Sc$_4$RhAg in F$\bar{4}$3m | DFT-r2SCAN | absorption cross section per particle volume (C$_{abs}$/V) for a small sphere immersed in water, 400 to 700 nm: 17 μm²/μm³ | absorption cross section per particle volume (C$_{abs}$/V) for a small sphere immersed in water, 700 to 1350 nm: 5.0 μm²/μm³